At the PBE0-D3(BJ) level, the gas-phase reaction VF3 → VF2 + F shows a V-F distance to the leaving ligand in the reactant of 1.749 Å, a total Wiberg-Mayer bond order to the leaving ligand of 0.79, a relaxed force constant of the bond that breaks of 367 N/m, a Bader charge on the leaving ligand in the reactant of -0.66 e and an electronic dissociation energy to unrelaxed fragments of 521 kJ/mol.